Calculated properties

Crystal & Symmetry & Case & Method & Remark & Result \\
\hline
Ru2B3 & P6_3/mmc & r2SCAN-relaxed structure & r2SCAN + SOC & - & ρλ along the a axis at constant λ 13.1 ×10⁻¹⁶ Ω m²; resistivity–mean free path product for transport along c, constant-λ approximation 19.7 ×10⁻¹⁶ Ω m²; resistivity-mean free path product ρλ in the constant-λ approximation (from the orientationally averaged conductivity) 14.8 ×10⁻¹⁶ Ω m² \\
non-crystalline TiO2 with 4.1 surface OH groups per square nanometer & - & reaction Ru(chd)(CO)3 → Ru(chd)(CO)2* + CO (Ru(chd)(CO)3 = tricarbonyl(1,3-cyclohexadiene)ruthenium), A = 1.46 nm² per cell & r2SCAN+rVV10 & one patch of a glass that a learned potential made & atoms-in-molecules (AIM) charge of the reacting O atom at the transition state -1.19 e; atoms-in-molecules (AIM) charge of the reacting Ru atom at the transition state 0.84 e; atoms-in-molecules (AIM) charge of the reacting C atom at the transition state 1.13 e \\
decomposition of surface-bound SiH3OCH3 to surface-bound CH3O and SiH3 on silicon-terminated NbSi2(10-12) & - & - & harmonic transition-state theory on RPBE//rev-vdW-DF2 & the barrier may be too low, as DFT didn't follow the whole path & log10 of the forward rate constant in s⁻¹ at 200 °C 10.8; log10 of the forward rate constant in s⁻¹ at 300 °C 11.3; log10 of the forward rate constant in s⁻¹ at 400 °C 11.6; log10 of the reverse rate constant in s⁻¹ at 300 °C, per site at unit coverages 6.6; log10 of the reactive sticking coefficient at 300 °C -4.9 \\
isolated Ag atom on free-standing monolayer h-BN with a four-atom hole (one N and its 3 neighbours) passivated by one H on each of its 6 rim atoms & - & where the atom settles on the sheet & r2SCAN+rVV10 & - & q_Bader(Ag) 0.02 e; Hirshfeld atomic spin moment, Ag 0.78 μB; total magnetisation 1 μB; d_min(Ag–B) 2.75 Å \\
non-crystalline Al2O3 with 7.2 surface OH groups per square nanometer & - & reaction [C6H4N3]* + MoO2Cl2 → Cl* + [C6H4N3]MoO2Cl at a full inhibitor layer of benzotriazole (bound by benzotriazole + OH* → C6H4N3* + H2O; 3.6 per nm²), less one molecule per cell,, 10 Pa gas pressure, 1.11 nm² cell & transition-state theory on optB88-vdW//r2SCAN+rVV10 & not checked against measurements; from a constrained structure, not a true saddle; one patch of a glass that a learned potential made; the slab has a lower form; with estimated vibrations & log10[k(400 °C)/s⁻¹] for the adsorbed precursor state reacting -0.6 \\
reaction Mo(s) + O2(g) → MoO2(s) & - & - & r2SCAN+rVV10//rev-vdW-DF2 & not checked against measurements & ΔE_rxn (electronic) -6.48 eV; free energy of reaction, ΔG_r, at 200 °C and a partial pressure of 1 bar for each gas -5.53 eV; free energy of reaction, ΔG_r, at 300 °C and a partial pressure of 1 bar for each gas -5.34 eV; free energy of reaction, ΔG_r, at 400 °C and a partial pressure of 1 bar for each gas -5.15 eV \\
β-Ga2O3 & - & antimony substitutional on gallium (Sb_Ga), Ga_oct site, charge state +2, n_def = 1 × 10²⁰ cm⁻³, scattering by free carriers not included & PBEsol (partly with r2SCAN force constants) + T-matrix and Boltzmann transport & the same calculation in r2SCAN missed its lab check on dopants that give free carriers; the defect's scattering is probably a little low; the longest shear waves are probably too slow & mean phonon-defect scattering rate τ⁻¹ at 1 THz from the force-constant perturbation V_K alone 0.12 ns⁻¹ \\
a shorted capacitor of wurtzite GaN (0001) between Ni(111) electrodes & - & 8 cation planes thick, fcc Ni strained to fit the film, abrupt single-domain model & PBEsol on r2SCAN+rVV10 geometries & the same calculation in HSE06 missed its lab check; in GaN, electron barriers came out too high and hole barriers too low & electron Schottky barrier height with polarization pointing away from the interface 0.62 eV; electron barrier height for polarization directed toward the interface 1.09 eV; p-type Schottky barrier with polarisation pointing away from the interface 1.27 eV; hole SBH at the interface on the head side of the polarization vector 0.79 eV \\
gaseous TaCl5(PH3) & - & name: pentachloro(phosphine)tantalum & ωB97M-V//ωB97X-D3(BJ) & not checked against measurements & vertical ionization potential 10.54 eV; vertical electron affinity (VEA) 2.23 eV; AEA 2.56 eV; anion VDE 2.92 eV \\
Pt & Fm-3m & freestanding 1.36-nm-thick (111)-oriented thin film, number of atomic layers: 6, T: 300 K, transport axis: [1-21] & PBEsol + non-self-consistent spin-orbit coupling & not checked against measurements & ballistic conductance per unit width at E − E_F = -0.2 eV 29.5 G₀/nm; ballistic conductance per unit width at E − E_F = -0.1 eV 28.5 G₀/nm; ballistic conductance per unit width at E − E_F = +0.1 eV 23.7 G₀/nm; ballistic conductance per unit width at E − E_F = +0.2 eV 21.7 G₀/nm \\
AlH2Cp adsorbed on Al/Co-terminated CoAl(110) & - & - & detailed balance with unit sticking on RPBE//rev-vdW-DF2 & the same calculation in rev-vdW-DF2 missed its lab check on binding energies & log10(k_des/s⁻¹) at 200 °C -4.9; log10(k_des/s⁻¹) at 300 °C -0.7; log10(k_des/s⁻¹) at 400 °C 2.2 \\
SiI2OCH(CH3)2(a) → CH3CH(CH3)O(a) + SiI2(a) on the Si-terminated (111) surface of TiSi2 with the C54 structure & - & - & RPBE//rev-vdW-DF2 & not checked against measurements & reaction energy with each species adsorbed separately 0.24 eV \\
NiSi & Pnma & free-standing 1.84 nm thick (010) film, 11 atomic layers, with 3.5 H atoms/nm² adsorbed in an ordered layer on the top face, 300 K, current along [001] & RPBE on rescaled r2SCAN geometries & not checked against measurements & ballistic conductance per unit width at E − E_F = -0.2 eV 8.16 G₀/nm; ballistic conductance per unit width at E − E_F = -0.1 eV 8.24 G₀/nm; ballistic conductance per unit width at E − E_F = +0.1 eV 7.67 G₀/nm; ballistic conductance per unit width at E − E_F = +0.2 eV 7.45 G₀/nm \\
bare Cu(100) slab & - & HfCl4 adsorbed on a full inhibitor layer of (dimethylamino)trimethylsilane (bound by SiMe3(NMe2) → SiC5H14N* + ½ H2; 2.0 per nm²), A = 1.01 nm² per cell & r2SCAN+rVV10 & not checked against measurements; it binds more strongly between the inhibitors & molecular adsorption energy (negative if bound) -1.05 eV \\
underdense amorphous InGaZnO4 of density 5.24 g/cm³ & - & In atom (with a share of the trapped electrons; neighbours O at 2.09, 2.19, 2.21 and 2.57 Å; nearest metal In at 2.74 Å; 1.56 Å from the defect) at an O vacancy holding one H (charge -1; as H on metal; the missing O was bonded to 2 In and 1 Ga; nearest metals In at 1.6 Å, In at 2.0 Å, In at 2.9 Å, In at 3.5 Å and Ga at 3.5 Å) & DFT-r2SCAN & not checked against measurements; a learned potential made the glass; metals trap two of the electrons, and in HSE06 such forms are almost never as stable as charge +1; without the cell's charged background, about 0.2 eV higher per unit of positive charge; with the core hole its sign may differ & In 1s binding energy shift in the initial-state approximation, relative to the In mean in the pristine film 0.32 eV; In 1s binding energy shift without final-state effects, relative to the same atom in the absence of the defect -0.02 eV \\
gas-phase dissociative electron attachment e⁻ + Ta(vinyl)Cl4 → Ta(vinyl)Cl3⁻ (rearranged) + Cl & - & - & ωB97M-V//ωB97X-D3(BJ) & not checked against measurements & 0 K thermochemical threshold energy 1.49 eV \\
MoCl4* + Zn* -> MoCl3* + ZnCl* on Mo (110) & - & - & r2SCAN+rVV10//rev-vdW-DF2 & this method puts whole depositions too far uphill & reaction energy with each species adsorbed separately 0.89 eV \\
a-In–Ga–Zn–O with cation ratio In:Ga:Zn = 3:1:1 & - & O atom (of a hydroxyl; neighbours In at 2.13 Å (which has 6 O), In at 2.35 Å (6 O), In at 2.63 Å (6 O); H at 0.991 Å; 0.99 Å from the defect) at an O vacancy holding two H (charge +2; as one H on metal and a hydroxyl; the missing O was bonded to 3 In; nearest metals In at 1.8 Å, In at 2.5 Å, In at 2.7 Å, Zn at 3.3 Å and In at 3.5 Å) & HSE06 ΔSCF on r2SCAN geometries & a learned potential made the glass; without the cell's charged background, about 0.2 eV higher per unit of positive charge & XPS chemical shift ΔE_b of the O 1s level relative to its mean in the defect-free film 0.52 eV \\
monoclinic HfO2 & - & vacancy-magnesium pair (v_O–Mg_Hf), q = -1, S = 1/2, 3-fold coordinated O site with a mean Hf–O distance of 2.08 Å, approximate C1 symmetry & PBEsol on HSE06 geometries & - & summed spin population Σρ(Hf) 0.60 electrons; summed spin population Σρ(Mg) 0.07 electrons; summed spin population Σρ(O) 0.33 electrons \\
α-quartz SiO2 & - & fluorine-fluorine pair (F_i–F_O), charge -1, spin 1/2, about C1 symmetry, nucleus: O with 2 Si at 1.60 to 1.63 Å, 1.63 Å from the atom with the most spin & PBEsol on HSE06 geometries & this charge is never the stable one & ¹⁷O A_iso -46.0 MHz; anisotropic part b of the ¹⁷O hyperfine interaction (A∥ = a_iso + 2b) -4.34 MHz; ¹⁷O quadrupole coupling constant -5.07 MHz; net spin within the atom's Voronoi cell 0.029 electrons \\
amorphous In-Ga-Zn oxide (In:Ga:Zn = 4:2:3) & - & O atom (of a hydroxyl; neighbours In at 2.17 Å (which has 5 O), In at 2.32 Å (6 O), In at 2.34 Å (6 O); H at 0.974 Å; 0.97 Å from the defect) at interstitial H (charge +1; as a hydroxyl; nearest metals Zn at 2.4 Å, In at 2.4 Å, In at 2.7 Å, In at 2.8 Å and In at 3.0 Å) & HSE06 on r2SCAN geometries & such values missed their lab check; a learned potential made the glass & nuclear quadrupole coupling constant C_Q of ¹⁷O -6.45 MHz; electric-field-gradient (EFG) asymmetry η 0.24 \\
Si(100)-(2×1) with mixed OH/H termination, one OH and one H on every dimer, all OH on a common side of the row & - & etch step (*Si)2(*SiH)Si(OH) + HBr(g) → (*Si)(*SiH)SiBr(OH) + *SiH (HBr breaking the Si-Si back bond), surface area of 1.18 nm² per cell & rev-vdW-DF2//r2SCAN+rVV10 & not checked against measurements & adsorption energy E_ads prior to reaction, with negative values for exothermic adsorption -0.48 eV; energy of reaction, separated reactants to product -0.56 eV \\
bare TiN(100) & - & reaction [C2H3O2]* + Mo(C6H6)2 → [C2H3O2]Mo(C6H6)* + C6H6 at a full inhibitor layer of acetic acid (bound by AcOH → C2H3O2* + ½ H2; 5.6 per nm²), less one molecule per cell,, 1.78 nm² cell & optB88-vdW//r2SCAN+rVV10 & not checked against measurements; from a constrained structure, not a true saddle & ΔE‡ (from the adsorbed state) 3.51 eV \\
amorphous In-Zn-O with In:Zn = 1:2 & - & O atom (bonded to 1 In and 3 Zn; 3.68 Å from the defect) at interstitial H (charge +1; as a hydroxyl; nearest metals Zn at 2.4 Å, Zn at 2.6 Å, Zn at 2.6 Å, In at 2.7 Å and Zn at 2.8 Å) & LAK on r2SCAN geometries & such values missed their lab check; a learned potential made the glass & nuclear quadrupole coupling constant C_Q of ¹⁷O 2.01 MHz \\